Relaxed structures from a DFT study of these cases:
- N on O's site with added H near the interface of amorphous SiO2 on amorphous InGaZnO4 (model 2)
- N on O's site near the interface of amorphous SiO2 on amorphous InGaZnO4 (model 2)

They can include metastable forms and reference structures, such as a clean host or a free molecule. Learned potentials proposed many of the starting structures, and made any amorphous part.

A periodic cell (Ga20HIn20NO149Si35Zn20, charge +1, net moment 1 μB), relaxed in r2SCAN:
246
Lattice="11 0 0 0 11 0 0 0 26.7144" pbc="T T T"
O 7.074 1.505 0.086
In 8.392 5.887 0.101
In 0.013 9.066 0.074
Zn 9.047 1.175 0.217
O 3.47 9.038 0.185
O 7.254 4.024 0.481
Zn 10.704 3.566 0.586
H 4.155 5.673 0.819
O 6.677 7.048 0.808
O 6.84 9.651 1.012
O 9.763 10.569 1.03
Ga 2.591 10.555 1.135
Zn 2.59 7.612 1.246
O 9.767 7.793 1.288
Zn 6.148 0.538 1.509
O 4.003 6.207 1.614
Zn 2.338 2.582 1.665
O 4.284 0.024 1.803
O 9.622 2.455 1.842
O 1.414 9.233 1.846
O 1.019 4.123 2.016
O 9.07 5.315 2.083
O 1.656 0.89 2.195
Zn 10.742 6.51 2.33
In 8.525 9.201 2.287
Zn 10.6 0.722 2.447
In 7.834 3.391 2.517
In 5.805 6.702 2.668
O 3.604 3.394 2.787
O 1.569 6.843 2.865
N 6.543 1.821 3.105
In 2.766 5.185 3.278
O 7.559 7.62 3.517
Ga 4.564 10.241 3.46
O 6.748 5.057 3.637
Ga 1.614 8.589 3.65
O 8.971 10.799 3.562
In 10.956 3.539 3.699
O 3.529 8.729 3.681
Ga 8.537 5.917 3.846
O 6.358 10.11 3.843
Zn 4.82 2.376 3.858
Zn 1.914 0.837 4.305
O 0.139 1.602 4.275
O 4.429 6.271 4.317
Ga 7.312 0.685 4.419
O 9.094 4.036 4.407
O 10.154 6.655 4.372
O 3.851 0.604 4.495
O 0.873 9.998 4.639
O 1.513 4.582 5.042
Zn 10.063 0.026 5.167
Zn 6.897 8.654 5.168
Ga 5.704 5.097 5.304
O 4.495 3.64 5.441
Ga 3.709 7.704 5.432
O 1.783 7.75 5.509
O 8.639 1.297 5.649
O 5.013 8.981 5.983
Ga 2.746 3.578 6.111
In 0.238 6.275 6.13
O 6.606 6.693 6.105
O 8.366 9.536 6.093
O 6.203 0.941 6.24
O 2.33 1.766 6.258
In 9.043 3.237 6.422
O 6.994 4.175 6.396
In 4.311 0.053 6.504
Ga 1.077 9.448 6.476
O 10.957 10.956 6.923
O 3.962 6.599 6.961
O 9.512 5.292 7.068
O 2.68 9.864 7.246
Zn 7.867 0.342 7.306
Zn 6.184 2.638 7.308
Ga 7.703 5.759 7.302
Ga 0.869 1.47 7.412
O 10.891 3.019 7.433
O 10.874 8.284 7.439
Zn 5.53 7.688 7.499
Ga 9.052 8.793 7.598
O 2.825 4.073 7.867
O 8.057 2.24 8.12
O 1.064 6.043 8.163
Ga 2.97 5.919 8.335
O 8.175 7.361 8.333
O 4.42 0.596 8.567
Zn 3.341 2.465 8.847
Zn 0.076 4.439 8.766
O 8.361 10.085 8.784
O 5.398 3.027 9.008
O 7.183 5.196 9.045
O 5.396 8.706 9.041
O 1.665 1.396 9.069
Ga 0.66 7.786 9.223
In 3.526 9.696 9.164
O 2.568 7.715 9.505
Ga 8.596 2.663 9.819
O 4.174 5.739 9.774
Ga 8.701 6.135 9.796
Ga 5.649 4.617 9.913
O 0.49 9.546 10.022
Zn 9.808 10.538 10.041
O 9.964 1.472 10.139
O 9.478 4.35 10.15
O 10.313 7.035 10.202
In 6.998 8.904 10.317
In 5.25 1.311 10.445
Ga 0.694 1.955 10.505
O 3.657 2.615 10.823
O 1.027 3.798 10.766
O 3.486 10.582 11.044
O 7.344 2.118 11.092
Ga 3.704 7.059 11.107
O 7.874 7.082 11.161
O 6.078 10.595 11.307
O 8.706 9.706 11.524
Ga 2.721 3.904 11.633
O 5.901 4.713 11.737
In 1.56 10.096 11.727
O 5.308 7.85 11.843
Zn 10.558 4.641 11.913
O 0.912 1.087 12.089
O 2.987 5.666 12.207
In 9.652 7.918 12.234
O 2.708 8.248 12.241
In 7.601 0.362 12.462
Zn 6.934 3.368 12.662
O 10.79 6.282 12.815
In 6.688 6.385 12.766
In 4.385 9.622 12.759
Zn 1.47 7.031 13.156
O 0.302 9.042 13.277
O 2.569 3.405 13.399
O 6.161 1.831 13.471
O 8.09 4.725 13.502
O 10.344 3.459 13.6
O 8.998 0.742 13.821
O 8.166 7.562 13.812
O 2.442 10.464 13.779
In 0.943 2.083 13.888
O 5.619 10.47 14.169
In 3.458 5.051 14.252
O 5.271 6.198 14.387
Si 1.131 9.836 14.466
Si 9.177 4.099 14.567
Si 5.608 0.986 14.753
O 0.167 0.059 14.974
O 2.168 6.49 15.056
Si 9.521 10.993 15.123
O 4.148 1.514 15.234
Si 8.165 8.108 15.336
O 8.941 9.511 15.292
O 8.295 3.035 15.417
O 4.023 8.224 15.578
O 1.639 2.466 15.725
O 9.851 5.029 15.734
Si 5.295 7.22 15.685
O 1.427 8.897 15.737
O 6.598 8.131 15.773
O 6.602 1.153 16.036
Si 2.521 7.754 16.033
Si 3.162 2.4 16.142
O 3.878 3.972 16.146
O 9.193 0.798 16.476
Si 7.987 1.868 16.488
O 8.884 7.259 16.487
O 5.089 6.211 16.935
Si 9.391 5.848 17.065
Si 4.644 4.739 17.423
O 2.558 7.512 17.613
O 3.162 1.952 17.679
O 5.905 3.881 17.867
O 8.206 5.086 17.86
O 7.979 2.439 17.997
O 10.532 6.165 18.166
O 0.742 0.788 18.417
Si 7.397 3.851 18.507
O 3.626 4.843 18.644
Si 2.013 1.776 18.798
Si 2.564 7.93 19.18
O 1.394 3.192 19.271
O 9.849 9.788 19.277
O 2.983 9.467 19.438
Si 10.85 0.058 19.575
Si 10.844 6.562 19.716
O 1.108 7.56 19.746
O 2.885 1.089 19.982
O 3.624 7.055 20.009
O 7.391 3.92 20.117
Si 3.798 5.466 20.141
O 9.93 1.151 20.366
O 0.141 5.171 20.515
O 9.681 7.436 20.456
Si 2.555 10.605 20.524
Si 9.281 9.001 20.628
O 0.958 10.506 20.636
Si 1.266 4.007 20.666
O 5.272 5.283 20.703
O 2.672 4.738 21.035
O 7.691 9.057 21.008
Si 6.499 4.482 21.353
Si 9.386 0.607 21.802
O 0.983 2.896 21.809
O 7.761 0.561 21.894
O 9.816 9.997 21.855
O 3.198 10.469 21.972
O 5.852 3.262 22.193
O 7.331 5.486 22.282
Si 7.236 10.039 22.251
O 5.649 9.876 22.373
O 10.028 1.532 22.958
Si 4.386 10.625 23.031
Si 0.446 2.286 23.192
O 4.859 1.129 23.368
O 9.624 5.07 23.418
O 8.773 7.465 23.413
Si 8.242 5.929 23.54
Si 5.309 2.654 23.566
O 7.848 9.806 23.749
O 1.379 1.242 24.04
O 3.954 3.396 24.147
O 0.428 3.493 24.255
O 1.006 5.987 24.273
Si 8.847 8.725 24.427
O 3.84 9.962 24.396
Si 10.783 4.935 24.505
O 6.478 2.867 24.684
O 3.274 7.376 24.836
O 10.305 9.202 24.87
O 7.542 5.695 24.951
Si 2.099 6.398 25.384
Si 4 8.726 25.407
O 5.591 8.475 25.534
Si 1.221 1.293 25.662
Si 3.503 3.536 25.685
O 8.144 8.278 25.86
O 2.859 5.01 25.955
O 10.24 4.984 26.056
O 10.806 1.852 26.226
O 2.396 2.409 26.24
Si 6.43 2.946 26.305
O 1.558 10.85 26.302
O 4.814 3.218 26.624
O 1.309 7.148 26.58
Si 6.734 8.44 26.644

A periodic cell (Ga20HIn20NO149Si35Zn20, charge +1, net moment 1 μB), relaxed in r2SCAN:
246
Lattice="11 0 0 0 11 0 0 0 26.7144" pbc="T T T"
In 8.341 5.671 0.022
In 10.976 9.057 0.103
Zn 8.973 1.191 0.241
O 6.884 1.372 0.172
O 3.56 9.088 0.155
O 7.257 3.861 0.501
Zn 10.722 3.518 0.596
O 6.692 6.814 0.723
Zn 5.745 10.957 0.698
O 6.777 9.388 0.892
O 9.684 10.589 1.042
Ga 2.53 10.555 1.125
Zn 2.663 7.594 1.237
O 9.757 7.895 1.385
Zn 2.32 2.599 1.704
O 3.951 6.263 1.692
O 4.227 0.077 1.782
O 9.54 2.424 1.769
O 1.444 9.207 1.821
O 0.985 4.123 2.001
O 9.044 5.353 2.068
O 1.616 0.886 2.181
Zn 10.702 6.551 2.333
In 8.451 9.256 2.303
Zn 10.568 0.785 2.446
H 6.362 1.523 2.484
In 7.921 3.478 2.604
In 5.718 6.677 2.591
O 1.478 6.866 2.936
O 3.399 3.325 3.069
In 2.826 5.29 3.198
N 6.566 2.033 3.342
O 7.456 7.671 3.456
Ga 4.577 10.289 3.454
Ga 1.602 8.616 3.642
O 8.973 10.871 3.576
O 6.758 5.119 3.664
O 3.513 8.802 3.719
In 0.085 3.646 3.808
Ga 8.488 6.024 3.825
O 6.385 10.185 3.757
Zn 4.792 2.465 4.038
Zn 1.928 0.896 4.285
O 0.147 1.668 4.264
O 9.162 4.079 4.405
O 4.429 6.288 4.414
O 10.066 6.747 4.42
O 3.866 0.635 4.504
Ga 7.317 0.696 4.485
O 0.855 10.042 4.625
O 1.525 4.695 5.099
Zn 6.881 8.682 5.135
Zn 10.095 0.08 5.157
Ga 5.728 5.178 5.334
Ga 3.707 7.749 5.449
O 1.777 7.817 5.537
O 4.566 3.682 5.629
O 8.667 1.315 5.692
O 5.032 9.035 5.97
Ga 2.754 3.666 6.135
In 0.229 6.352 6.131
O 6.632 6.752 6.137
O 8.337 9.572 6.078
O 6.22 0.974 6.237
O 2.339 1.847 6.245
In 9.053 3.29 6.419
O 7.052 4.237 6.387
In 4.323 0.075 6.51
Ga 1.084 9.489 6.468
O 10.976 0.01 6.908
O 3.954 6.698 7.018
O 9.542 5.336 7.118
Zn 7.867 0.402 7.346
Zn 6.142 2.728 7.257
Ga 7.731 5.812 7.322
O 2.679 9.921 7.255
Ga 0.892 1.522 7.401
O 10.883 3.05 7.439
O 10.861 8.347 7.443
Zn 5.547 7.753 7.504
Ga 9.035 8.842 7.584
O 2.786 4.136 7.905
O 8.022 2.3 8.118
O 1.057 6.117 8.18
Ga 2.96 5.985 8.363
O 8.183 7.414 8.36
O 4.427 0.642 8.565
Zn 0.058 4.504 8.734
Zn 3.347 2.521 8.85
O 8.363 10.134 8.784
O 5.392 3.082 8.989
O 5.404 8.771 9.044
O 1.678 1.445 9.064
O 7.188 5.24 9.056
Ga 0.651 7.833 9.229
In 3.522 9.736 9.169
O 2.565 7.763 9.535
Ga 8.594 2.708 9.814
O 4.172 5.781 9.794
Ga 8.709 6.174 9.814
Ga 5.649 4.664 9.917
O 0.493 9.595 10.018
Zn 9.808 10.573 10.047
O 9.96 1.511 10.12
O 9.482 4.387 10.155
O 10.316 7.081 10.226
In 7.003 8.931 10.323
In 5.267 1.345 10.432
Ga 0.689 1.994 10.495
O 3.684 2.66 10.82
O 1.032 3.827 10.778
O 3.483 10.619 11.048
O 7.341 2.149 11.086
Ga 3.701 7.095 11.124
O 7.872 7.112 11.178
O 6.078 10.628 11.305
O 8.707 9.734 11.525
Ga 2.724 3.934 11.634
O 5.9 4.742 11.742
In 1.559 10.124 11.73
Zn 10.566 4.668 11.918
O 5.309 7.88 11.85
O 0.902 1.114 12.076
O 2.982 5.694 12.22
In 9.651 7.945 12.251
O 2.709 8.279 12.262
In 7.6 0.387 12.463
Zn 6.928 3.393 12.663
O 10.785 6.304 12.832
In 6.685 6.41 12.776
In 4.385 9.655 12.756
Zn 1.47 7.05 13.162
O 0.302 9.069 13.279
O 2.579 3.417 13.396
O 6.166 1.85 13.472
O 8.085 4.741 13.509
O 10.343 3.473 13.597
O 8.998 0.738 13.827
O 8.164 7.577 13.826
O 2.438 10.5 13.781
In 0.945 2.099 13.88
O 5.625 10.486 14.167
In 3.458 5.065 14.256
O 5.27 6.215 14.396
Si 1.135 9.858 14.469
Si 9.174 4.107 14.566
Si 5.609 1 14.75
O 0.169 0.075 14.982
O 2.167 6.502 15.057
Si 9.525 10.994 15.13
O 4.148 1.526 15.226
O 8.956 9.509 15.311
O 8.295 3.034 15.409
Si 8.165 8.114 15.354
O 4.022 8.237 15.596
O 1.637 2.478 15.719
O 9.844 5.028 15.742
Si 5.293 7.233 15.697
O 1.432 8.913 15.735
O 6.597 8.143 15.788
O 6.601 1.159 16.035
Si 2.517 7.764 16.037
Si 3.158 2.404 16.137
O 3.872 3.977 16.145
O 9.193 0.799 16.479
Si 7.988 1.869 16.481
O 8.875 7.254 16.502
O 5.082 6.218 16.942
Si 9.387 5.843 17.075
Si 4.643 4.74 17.418
O 2.538 7.505 17.614
O 3.159 1.935 17.669
O 5.908 3.88 17.844
O 8.21 5.082 17.884
O 7.982 2.434 17.99
O 10.542 6.156 18.163
O 0.738 0.775 18.417
Si 7.391 3.838 18.503
O 3.625 4.826 18.641
Si 2.014 1.758 18.793
Si 2.562 7.912 19.182
O 1.399 3.177 19.26
O 9.854 9.768 19.274
O 2.972 9.451 19.438
Si 10.844 0.045 19.574
Si 10.845 6.537 19.717
O 1.118 7.524 19.767
O 2.886 1.067 19.977
O 3.638 7.041 19.997
O 7.356 3.862 20.112
Si 3.789 5.451 20.138
O 9.915 1.125 20.372
O 0.123 5.138 20.509
O 9.683 7.415 20.45
Si 2.547 10.586 20.524
Si 9.288 8.979 20.622
O 0.95 10.498 20.638
Si 1.26 3.985 20.656
O 5.253 5.246 20.712
O 2.654 4.735 21.028
O 7.697 9.038 20.991
Si 6.494 4.462 21.348
Si 9.397 0.58 21.818
O 0.993 2.859 21.788
O 7.777 0.527 21.945
O 9.82 9.965 21.862
O 3.178 10.432 21.978
O 7.37 5.502 22.19
Si 7.241 9.999 22.247
O 5.877 3.283 22.264
O 5.649 9.88 22.327
O 10.048 1.513 22.962
Si 4.389 10.612 23.005
Si 0.472 2.264 23.185
O 4.82 1.129 23.327
O 9.617 4.953 23.386
O 8.866 7.381 23.383
Si 8.268 5.865 23.478
Si 5.28 2.641 23.597
O 7.818 9.685 23.744
O 1.391 1.216 24.04
O 3.936 3.383 24.187
O 0.498 3.487 24.234
O 0.915 6.03 24.292
Si 8.873 8.639 24.401
O 3.922 9.944 24.397
Si 10.775 4.892 24.485
O 6.421 2.76 24.757
O 3.184 7.381 24.814
O 7.513 5.596 24.855
O 10.282 9.204 24.889
Si 2.029 6.4 25.404
O 5.579 8.28 25.446
Si 4.003 8.668 25.373
Si 1.187 1.276 25.659
Si 3.439 3.546 25.714
O 8.175 8.092 25.8
O 2.735 4.984 25.922
O 10.217 4.905 26.033
O 10.758 1.828 26.188
O 2.352 2.386 26.266
O 1.516 10.824 26.29
Si 6.321 2.851 26.372
Si 6.741 8.156 26.531
O 1.287 7.175 26.616
O 4.73 3.19 26.681

A periodic cell (Ga20HIn20NO149Si35Zn20, charge +2), relaxed in r2SCAN:
246
Lattice="11 0 0 0 11 0 0 0 26.7144" pbc="T T T"
In 8.385 5.851 0.035
In 0.057 9.045 0.076
Zn 9.065 1.133 0.165
O 3.539 8.996 0.177
O 7.289 3.99 0.42
Zn 10.737 3.55 0.528
O 6.733 7.02 0.769
O 6.889 9.632 0.98
Ga 2.665 10.488 1.094
O 9.823 10.587 1.101
Zn 2.676 7.526 1.239
O 9.777 7.846 1.329
Zn 6.129 0.484 1.356
Zn 2.389 2.566 1.636
O 3.944 6.157 1.673
O 9.626 2.425 1.77
O 1.49 9.189 1.822
O 4.325 10.968 1.836
O 1.058 4.081 1.955
O 9.092 5.301 2.045
O 1.76 0.835 2.169
Zn 10.727 0.785 2.339
Zn 10.716 6.54 2.339
In 8.52 9.207 2.332
In 7.867 3.384 2.435
In 5.722 6.57 2.541
N 6.488 1.831 2.896
O 1.509 6.836 2.9
O 3.418 3.206 3.088
In 2.813 5.188 3.171
H 7.135 1.234 3.407
O 7.491 7.515 3.45
Ga 4.61 10.186 3.49
O 6.736 4.974 3.593
Ga 1.654 8.59 3.629
In 0.023 3.629 3.692
O 3.557 8.686 3.726
O 8.954 10.686 3.735
Ga 8.501 5.867 3.798
Zn 4.892 2.289 3.921
O 6.398 10.017 3.889
O 0.207 1.634 4.103
Zn 2.039 0.89 4.274
O 9.108 3.959 4.359
O 4.423 6.158 4.405
O 10.094 6.6 4.385
O 3.962 0.541 4.577
O 0.977 10.033 4.626
O 1.523 4.613 5.038
Zn 10.297 0.17 5.087
Zn 6.757 8.32 5.106
Ga 7.559 10.935 5.08
Ga 5.726 5.021 5.278
Ga 3.687 7.616 5.446
O 1.762 7.746 5.522
O 4.605 3.496 5.578
O 8.792 1.165 5.89
O 5.011 8.881 5.998
Ga 2.766 3.572 6.059
In 0.235 6.283 6.12
O 6.563 6.592 6.147
O 8.12 9.377 6.069
O 2.28 1.783 6.185
O 6.327 0.78 6.401
In 9.051 3.217 6.388
O 7.058 4.128 6.359
Ga 1.112 9.432 6.467
In 4.396 10.924 6.558
O 0.029 10.94 6.917
O 3.917 6.601 7.028
O 9.531 5.263 7.09
Zn 6.118 2.652 7.24
Ga 7.715 5.71 7.319
O 2.706 9.826 7.276
Ga 0.894 1.474 7.412
O 10.865 2.988 7.44
O 10.832 8.296 7.41
Zn 5.496 7.634 7.562
Ga 9.005 8.799 7.562
Zn 8 0.543 7.674
O 2.793 4.056 7.832
O 8.002 2.397 8.201
O 1.032 6.059 8.184
O 8.164 7.346 8.307
Ga 2.923 5.886 8.363
O 4.397 0.604 8.585
Zn 10.987 4.466 8.707
Zn 3.35 2.481 8.835
O 8.416 10.07 8.803
O 5.359 3.036 8.972
O 5.394 8.747 9.043
O 1.684 1.426 9.072
O 7.155 5.206 9.062
Ga 0.637 7.808 9.224
In 3.493 9.689 9.209
O 2.543 7.717 9.549
O 4.126 5.714 9.803
Ga 8.675 6.172 9.807
Ga 8.585 2.729 9.904
Ga 5.621 4.614 9.925
O 0.51 9.577 10.018
O 9.947 1.493 10.109
Zn 9.82 10.538 10.113
O 9.471 4.399 10.177
O 10.276 7.097 10.213
In 6.946 8.896 10.383
In 5.226 1.298 10.469
Ga 0.679 1.977 10.496
O 3.68 2.664 10.805
O 1.022 3.806 10.781
O 7.315 2.126 11.119
Ga 3.675 7.061 11.13
O 3.486 10.604 11.076
O 7.849 7.094 11.179
O 6.066 10.604 11.331
O 8.678 9.72 11.547
Ga 2.709 3.926 11.638
O 5.885 4.715 11.743
In 1.553 10.111 11.747
O 5.293 7.858 11.846
Zn 10.565 4.645 11.928
O 0.89 1.098 12.077
O 2.962 5.68 12.238
In 9.632 7.941 12.26
O 2.702 8.265 12.27
In 7.56 0.363 12.52
Zn 6.906 3.377 12.696
O 10.8 6.307 12.786
In 6.676 6.378 12.785
In 4.362 9.62 12.809
Zn 1.469 7.05 13.198
O 0.295 9.052 13.287
O 2.588 3.385 13.39
O 6.126 1.845 13.489
O 8.088 4.729 13.494
O 10.349 3.479 13.601
O 9.009 0.765 13.814
O 8.161 7.555 13.821
O 2.428 10.484 13.791
In 0.937 2.085 13.887
O 5.634 10.482 14.176
In 3.445 5.04 14.275
O 5.26 6.194 14.389
Si 1.121 9.847 14.482
Si 9.172 4.109 14.57
Si 5.591 0.995 14.779
O 0.159 0.071 14.982
Si 9.512 0.009 15.123
O 2.158 6.492 15.065
O 4.125 1.498 15.254
Si 8.16 8.117 15.343
O 8.918 9.529 15.261
O 8.291 3.035 15.404
O 4.017 8.227 15.558
O 1.631 2.494 15.716
O 9.838 5.05 15.727
Si 5.287 7.219 15.687
O 1.422 8.9 15.741
O 6.592 8.127 15.773
O 6.593 1.171 16.048
Si 2.519 7.76 16.041
Si 3.146 2.401 16.157
O 3.871 3.969 16.153
O 9.182 0.802 16.477
Si 7.983 1.881 16.492
O 8.904 7.289 16.49
O 5.072 6.214 16.933
Si 9.385 5.865 17.067
Si 4.635 4.742 17.432
O 2.57 7.522 17.616
O 3.141 1.953 17.688
O 8.178 5.113 17.834
O 5.897 3.881 17.862
O 7.991 2.463 17.991
O 10.525 6.156 18.172
O 0.733 0.797 18.432
Si 7.393 3.869 18.496
O 3.615 4.852 18.648
Si 2.002 1.782 18.82
Si 2.561 7.943 19.184
O 1.391 3.202 19.285
O 9.846 9.795 19.288
O 2.981 9.48 19.435
Si 10.847 0.062 19.592
Si 10.843 6.567 19.719
O 1.098 7.576 19.731
O 2.88 1.095 19.999
O 3.611 7.065 20.018
O 7.397 3.93 20.102
Si 3.796 5.478 20.145
O 9.933 1.153 20.391
O 0.151 5.186 20.526
O 9.677 7.436 20.457
Si 2.556 10.606 20.533
Si 9.283 9.002 20.635
O 0.959 10.506 20.647
Si 1.272 4.018 20.679
O 5.282 5.307 20.679
O 2.683 4.741 21.047
O 7.696 9.061 21.016
Si 6.502 4.5 21.33
Si 9.4 0.602 21.828
O 0.986 2.908 21.822
O 7.776 0.56 21.932
O 9.824 9.989 21.87
O 3.201 10.455 21.979
O 5.842 3.285 22.167
O 7.359 5.51 22.231
Si 7.245 10.036 22.263
O 5.659 9.876 22.38
O 10.057 1.516 22.987
Si 4.392 10.621 23.031
Si 0.47 2.284 23.205
O 4.853 1.134 23.349
O 9.64 5.039 23.391
O 8.853 7.455 23.401
Si 5.303 2.662 23.534
Si 8.279 5.931 23.485
O 7.856 9.774 23.759
O 1.426 1.244 24.036
O 3.962 3.397 24.145
O 0.449 3.488 24.276
O 0.996 6.015 24.267
Si 8.893 8.719 24.415
O 3.866 9.948 24.403
Si 10.801 4.937 24.483
O 6.489 2.88 24.635
O 3.3 7.348 24.828
O 7.543 5.696 24.883
O 10.325 9.245 24.888
Si 2.112 6.384 25.381
Si 4.045 8.688 25.383
O 5.642 8.463 25.503
Si 1.273 1.263 25.655
Si 3.521 3.539 25.686
O 8.2 8.231 25.843
O 2.796 4.965 25.92
O 10.24 4.983 26.035
O 10.853 1.805 26.23
Si 6.445 2.92 26.25
O 2.437 2.376 26.261
O 1.605 10.814 26.29
O 4.835 3.167 26.613
O 1.335 7.159 26.579
Si 6.783 8.406 26.614
O 7.103 1.466 26.701

A periodic cell (Ga20HIn20NO149Si35Zn20, charge +2), relaxed in r2SCAN:
246
Lattice="11 0 0 0 11 0 0 0 26.7144" pbc="T T T"
O 7.085 1.512 0.096
In 8.386 5.884 0.086
In 0.031 9.068 0.075
Zn 9.054 1.182 0.201
O 3.48 9.038 0.191
O 7.254 4.028 0.484
Zn 10.706 3.571 0.578
H 4.142 5.664 0.81
O 6.682 7.051 0.813
O 6.844 9.655 1.015
O 9.781 10.587 1.043
Ga 2.603 10.549 1.134
Zn 2.596 7.609 1.243
O 9.78 7.815 1.299
Zn 6.154 0.54 1.506
O 3.998 6.19 1.613
Zn 2.332 2.573 1.654
O 4.288 0.033 1.814
O 9.628 2.463 1.855
O 1.427 9.234 1.851
O 1.028 4.114 2.011
O 9.077 5.327 2.078
O 1.658 0.882 2.213
Zn 10.74 6.519 2.333
In 8.519 9.193 2.289
Zn 10.574 0.71 2.473
In 7.829 3.396 2.51
In 5.802 6.693 2.662
O 3.585 3.369 2.804
O 1.569 6.844 2.863
N 6.54 1.819 3.106
In 2.759 5.178 3.265
O 7.552 7.618 3.52
Ga 4.572 10.236 3.464
O 6.75 5.053 3.633
O 8.99 10.787 3.557
In 10.948 3.538 3.686
Ga 1.626 8.589 3.652
O 3.545 8.718 3.68
Ga 8.538 5.919 3.845
Zn 4.82 2.368 3.865
O 6.369 10.113 3.861
O 0.123 1.58 4.24
Zn 1.915 0.837 4.329
O 4.428 6.255 4.314
Ga 7.309 0.697 4.432
O 9.093 4.038 4.404
O 10.151 6.663 4.374
O 3.856 0.594 4.508
O 0.894 9.999 4.646
O 1.503 4.58 5.031
Zn 6.905 8.644 5.173
Zn 10.044 10.984 5.193
Ga 5.703 5.093 5.301
O 4.497 3.628 5.448
Ga 3.715 7.688 5.428
O 1.792 7.745 5.511
O 8.644 1.302 5.651
O 5.024 8.969 5.978
Ga 2.738 3.58 6.096
In 0.237 6.274 6.129
O 6.61 6.696 6.101
O 8.385 9.54 6.087
O 6.209 0.939 6.244
O 2.287 1.774 6.216
In 9.034 3.244 6.419
O 6.99 4.177 6.394
In 4.336 0.026 6.51
Ga 1.091 9.442 6.478
O 10.965 10.948 6.929
O 3.97 6.586 6.96
O 9.509 5.294 7.066
O 2.694 9.863 7.249
Zn 7.881 0.353 7.315
Zn 6.173 2.641 7.299
Ga 7.704 5.763 7.3
Ga 0.857 1.476 7.409
O 10.873 3.018 7.436
O 10.882 8.282 7.439
Zn 5.53 7.677 7.505
Ga 9.062 8.792 7.603
O 2.818 4.061 7.856
O 8.031 2.247 8.126
O 1.065 6.037 8.162
Ga 2.967 5.913 8.331
O 8.177 7.363 8.334
O 4.42 0.607 8.569
Zn 3.356 2.466 8.841
Zn 0.072 4.437 8.771
O 8.366 10.088 8.776
O 5.382 3.036 8.998
O 7.176 5.2 9.04
O 5.399 8.722 9.027
O 1.679 1.413 9.054
Ga 0.664 7.787 9.227
In 3.523 9.697 9.173
O 2.57 7.715 9.501
Ga 8.589 2.658 9.826
O 4.162 5.732 9.774
Ga 8.696 6.131 9.8
Ga 5.648 4.627 9.918
O 0.488 9.548 10.022
Zn 9.803 10.54 10.05
O 9.971 1.474 10.109
O 9.469 4.346 10.152
O 10.311 7.036 10.2
In 6.987 8.896 10.325
In 5.252 1.302 10.46
Ga 0.697 1.957 10.495
O 3.667 2.629 10.811
O 1.026 3.8 10.754
O 3.486 10.59 11.048
O 7.332 2.107 11.089
Ga 3.702 7.056 11.109
O 7.873 7.08 11.163
O 6.072 10.585 11.309
O 8.697 9.708 11.52
Ga 2.717 3.916 11.627
O 5.903 4.712 11.735
In 1.557 10.098 11.729
O 5.308 7.849 11.835
Zn 10.544 4.615 11.917
O 0.91 1.09 12.078
O 2.983 5.67 12.212
In 9.645 7.93 12.238
O 2.707 8.251 12.234
In 7.573 0.346 12.492
Zn 6.938 3.366 12.664
O 10.811 6.286 12.762
In 6.69 6.38 12.773
In 4.379 9.617 12.773
Zn 1.479 7.039 13.173
O 0.306 9.028 13.278
O 2.577 3.395 13.383
O 6.143 1.84 13.466
O 8.104 4.724 13.484
O 10.354 3.465 13.6
O 9.004 0.751 13.806
O 8.178 7.552 13.811
O 2.438 10.462 13.773
In 0.946 2.076 13.885
O 5.636 10.48 14.156
In 3.456 5.039 14.261
O 5.268 6.193 14.38
Si 1.129 9.834 14.469
Si 9.179 4.102 14.567
Si 5.603 0.994 14.756
O 0.165 0.061 14.962
O 2.165 6.492 15.048
Si 9.517 0.001 15.115
O 4.138 1.504 15.236
Si 8.167 8.111 15.335
O 8.931 9.52 15.267
O 8.294 3.037 15.407
O 4.022 8.222 15.56
O 1.641 2.483 15.713
O 9.847 5.044 15.724
Si 5.293 7.216 15.679
O 1.427 8.897 15.736
O 6.597 8.127 15.756
O 6.602 1.164 16.031
Si 2.522 7.755 16.034
Si 3.159 2.398 16.148
O 3.879 3.967 16.147
O 9.192 0.803 16.466
Si 7.987 1.876 16.488
O 8.894 7.274 16.486
O 5.083 6.21 16.927
Si 9.39 5.857 17.064
Si 4.643 4.739 17.427
O 2.566 7.514 17.611
O 3.149 1.946 17.68
O 8.196 5.095 17.843
O 5.905 3.882 17.867
O 7.985 2.449 17.993
O 10.529 6.163 18.167
O 0.734 0.789 18.422
Si 7.398 3.859 18.504
O 3.623 4.845 18.644
Si 2.005 1.775 18.806
Si 2.565 7.932 19.18
O 1.391 3.194 19.275
O 9.841 9.789 19.284
O 2.98 9.469 19.439
Si 10.844 0.057 19.582
Si 10.842 6.563 19.718
O 1.106 7.56 19.739
O 2.879 1.088 19.987
O 3.623 7.056 20.009
O 7.397 3.931 20.113
Si 3.795 5.468 20.143
O 9.926 1.151 20.376
O 0.138 5.173 20.518
O 9.68 7.435 20.461
Si 2.551 10.603 20.527
Si 9.278 8.999 20.634
O 0.953 10.503 20.64
Si 1.264 4.01 20.668
O 5.27 5.282 20.703
O 2.67 4.74 21.037
O 7.689 9.053 21.018
Si 6.503 4.491 21.349
Si 9.384 0.605 21.811
O 0.98 2.901 21.815
O 7.76 0.559 21.91
O 9.813 9.993 21.866
O 3.192 10.467 21.978
O 5.866 3.27 22.198
O 7.335 5.502 22.273
Si 7.232 10.037 22.256
O 5.645 9.874 22.38
O 10.03 1.528 22.97
Si 4.383 10.628 23.03
Si 0.446 2.285 23.194
O 4.856 1.133 23.363
O 9.621 5.058 23.42
O 8.799 7.46 23.43
Si 8.247 5.929 23.533
Si 5.313 2.656 23.561
O 7.837 9.795 23.759
O 1.383 1.242 24.044
O 3.96 3.399 24.151
O 0.43 3.489 24.267
O 1.003 5.989 24.276
Si 8.848 8.729 24.433
O 3.842 9.971 24.405
Si 10.783 4.932 24.503
O 6.479 2.861 24.688
O 3.274 7.38 24.842
O 7.534 5.694 24.941
O 10.298 9.23 24.887
Si 2.099 6.4 25.382
Si 4.004 8.729 25.404
O 5.594 8.474 25.538
Si 1.226 1.296 25.663
Si 3.507 3.539 25.685
O 8.151 8.272 25.87
O 2.858 5.012 25.96
O 10.238 4.988 26.057
O 10.813 1.853 26.238
O 2.401 2.409 26.249
Si 6.43 2.949 26.304
O 1.562 10.854 26.314
O 4.815 3.223 26.632
O 1.309 7.153 26.581
Si 6.738 8.44 26.644
